{"formula": "IrCo2Al3", "sg": "Cmmm", "xc": "PET-OMat-S (machine-learned potential)", "incompressibility [GPa]": 189}